Simulation summary

Formula & Case & Theory & Remark & Result \\
\hline
gaseous CFBr2I & name: dibromofluoroiodomethane & G0W0@ωB97X-D3(BJ)//ωB97X-D3(BJ) & - & binding energy of occupied level 1 counted down from the HOMO, degenerate levels counted once 10.0 eV; binding energy of occupied level 2 counted down from the HOMO, degenerate levels counted once 10.3 eV; binding energy of occupied level 3 counted down from the HOMO, degenerate levels counted once 10.9 eV; binding energy of occupied level 4 counted down from the HOMO, degenerate levels counted once 11.3 eV; binding energy of occupied level 5 counted down from the HOMO, degenerate levels counted once 11.5 eV; binding energy of occupied level 6 counted down from the HOMO, degenerate levels counted once 12.0 eV \\
gaseous TiCl(OMe) & name: chloro(methoxo)titanium & G0W0@ωB97X-D3(BJ)//ωB97X-D3(BJ) & not checked against measurements & binding energy of occupied level 1 counted down from the HOMO, degenerate levels counted once 7.4 eV; binding energy of occupied level 2 counted down from the HOMO, degenerate levels counted once 8.8 eV; binding energy of occupied level 3 counted down from the HOMO, degenerate levels counted once 11.1 eV; binding energy of occupied level 4 counted down from the HOMO, degenerate levels counted once 11.4 eV; binding energy of occupied level 5 counted down from the HOMO, degenerate levels counted once 12.0 eV; binding energy of occupied level 6 counted down from the HOMO, degenerate levels counted once 15.7 eV \\
gaseous SnPhCl3 & name: trichloro(phenyl)tin & G0W0@ωB97X-D3(BJ)//ωB97X-D3(BJ) & - & binding energy of occupied level 1 counted down from the HOMO, degenerate levels counted once 9.9 eV \\
gaseous MoF5(hmds) & name: (bis(trimethylsilyl)amido)pentafluoromolybdenum & G0W0@ωB97X-D3(BJ)//ωB97X-D3(BJ) & not checked against measurements & binding energy of occupied level 1 counted down from the HOMO, degenerate levels counted once 10.6 eV; binding energy of occupied level 2 counted down from the HOMO, degenerate levels counted once 11.3 eV; binding energy of occupied level 3 counted down from the HOMO, degenerate levels counted once 11.6 eV; binding energy of occupied level 4 counted down from the HOMO, degenerate levels counted once 12.4 eV; binding energy of occupied level 5 counted down from the HOMO, degenerate levels counted once 12.7 eV; binding energy of occupied level 6 counted down from the HOMO, degenerate levels counted once 12.8 eV \\
gaseous BFCl & name: chlorofluoroboron & G0W0@ωB97X-D3(BJ)//ωB97X-D3(BJ) & not checked against measurements & binding energy of occupied level 1 counted down from the HOMO, degenerate levels counted once 9.7 eV; binding energy of occupied level 2 counted down from the HOMO, degenerate levels counted once 13.1 eV; binding energy of occupied level 3 counted down from the HOMO, degenerate levels counted once 13.2 eV; binding energy of occupied level 4 counted down from the HOMO, degenerate levels counted once 13.3 eV; binding energy of occupied level 5 counted down from the HOMO, degenerate levels counted once 15.8 eV; binding energy of occupied level 6 counted down from the HOMO, degenerate levels counted once 16.4 eV \\
gaseous Sc(NMe2)3 & name: tris(dimethylamido)scandium & G0W0@ωB97X-D3(BJ)//ωB97X-D3(BJ) & not checked against measurements & binding energy of occupied level 1 counted down from the HOMO, degenerate levels counted once 7.8 eV; binding energy of occupied level 2 counted down from the HOMO, degenerate levels counted once 8.0 eV; binding energy of occupied level 3 counted down from the HOMO, degenerate levels counted once 10.5 eV; binding energy of occupied level 4 counted down from the HOMO, degenerate levels counted once 10.9 eV; binding energy of occupied level 5 counted down from the HOMO, degenerate levels counted once 12.4 eV; binding energy of occupied level 6 counted down from the HOMO, degenerate levels counted once 12.8 eV \\
gaseous Mo(OAc)3 & name: tris(acetato)molybdenum & G0W0@ωB97X-D3(BJ)//ωB97X-D3(BJ) & not checked against measurements & binding energy of occupied level 1 counted down from the HOMO, degenerate levels counted once 8.3 eV; binding energy of occupied level 2 counted down from the HOMO, degenerate levels counted once 11.0 eV; binding energy of occupied level 3 counted down from the HOMO, degenerate levels counted once 11.3 eV; binding energy of occupied level 4 counted down from the HOMO, degenerate levels counted once 11.7 eV; binding energy of occupied level 5 counted down from the HOMO, degenerate levels counted once 12.1 eV; binding energy of occupied level 6 counted down from the HOMO, degenerate levels counted once 12.3 eV \\
gaseous SiMe2Br2 & name: dibromodimethylsilane & G0W0@ωB97X-D3(BJ)//ωB97X-D3(BJ) & - & binding energy of occupied level 1 counted down from the HOMO, degenerate levels counted once 10.5 eV; binding energy of occupied level 2 counted down from the HOMO, degenerate levels counted once 10.6 eV; binding energy of occupied level 3 counted down from the HOMO, degenerate levels counted once 10.9 eV; binding energy of occupied level 4 counted down from the HOMO, degenerate levels counted once 11.1 eV; binding energy of occupied level 5 counted down from the HOMO, degenerate levels counted once 12.5 eV; binding energy of occupied level 6 counted down from the HOMO, degenerate levels counted once 12.6 eV \\
gaseous MgCp(iPr) & name: (cyclopentadienyl)(isopropyl)magnesium & G0W0@ωB97X-D3(BJ)//ωB97X-D3(BJ) & - & binding energy of occupied level 1 counted down from the HOMO, degenerate levels counted once 8.2 eV \\
gaseous CH2NHMe & name: methylaminomethyl radical & G0W0@ωB97X-D3(BJ)//ωB97X-D3(BJ) & not checked against measurements & binding energy of occupied level 1 counted down from the HOMO, degenerate levels counted once 6.7 eV; binding energy of occupied level 2 counted down from the HOMO, degenerate levels counted once 10.3 eV; binding energy of occupied level 3 counted down from the HOMO, degenerate levels counted once 11.7 eV; binding energy of occupied level 4 counted down from the HOMO, degenerate levels counted once 13.6 eV; binding energy of occupied level 5 counted down from the HOMO, degenerate levels counted once 13.9 eV; binding energy of occupied level 6 counted down from the HOMO, degenerate levels counted once 15.2 eV \\
gaseous TaF5(OMe2) & name: (dimethyl ether)pentafluorotantalum & G0W0@ωB97X-D3(BJ)//ωB97X-D3(BJ) & not checked against measurements & binding energy of occupied level 1 counted down from the HOMO, degenerate levels counted once 12.4 eV; binding energy of occupied level 2 counted down from the HOMO, degenerate levels counted once 14.0 eV; binding energy of occupied level 3 counted down from the HOMO, degenerate levels counted once 14.3 eV; binding energy of occupied level 4 counted down from the HOMO, degenerate levels counted once 14.5 eV; binding energy of occupied level 5 counted down from the HOMO, degenerate levels counted once 14.7 eV; binding energy of occupied level 6 counted down from the HOMO, degenerate levels counted once 15.1 eV \\
gaseous CuH(hfac) & name: (hexafluoroacetylacetonato)hydridocopper & G0W0@ωB97X-D3(BJ)//ωB97X-D3(BJ) & not checked against measurements & binding energy of occupied level 1 counted down from the HOMO, degenerate levels counted once 10.2 eV; binding energy of occupied level 2 counted down from the HOMO, degenerate levels counted once 10.6 eV; binding energy of occupied level 3 counted down from the HOMO, degenerate levels counted once 11.1 eV; binding energy of occupied level 4 counted down from the HOMO, degenerate levels counted once 11.6 eV; binding energy of occupied level 5 counted down from the HOMO, degenerate levels counted once 12.1 eV; binding energy of occupied level 6 counted down from the HOMO, degenerate levels counted once 12.5 eV \\